Calculated properties

- vertical SnO/PtO₂ heterostructure of monolayers: r2SCAN+rVV10 interlayer binding energy per unit area 15.4 meV Å⁻², vertical distance between the layers 3.09 Å
- vertical HgI₂/BiTeI heterostructure of monolayers: r2SCAN+rVV10 interlayer binding energy per unit area 8.55 meV Å⁻², vertical distance between the layers 3.69 Å, interfacial dipole 0.0109 eV